r²SCAN+rVV10 gives Al₂Ti₃Se₈Br₂ [R-3m, no. 166] a B0 of 26 GPa.
r2SCAN meta-GGA gives BeB12H12 [P42/m] a B0 of 27 GPa.
r2SCAN meta-GGA predicts that Li9Sr8MgGa8Al12Si2N31 [P1] has a B0 of 125 GPa.
r2SCAN meta-GGA predicts that Hf₆Zr₈N₁₉ [C2/m, no. 12] has a B0 of 195 GPa.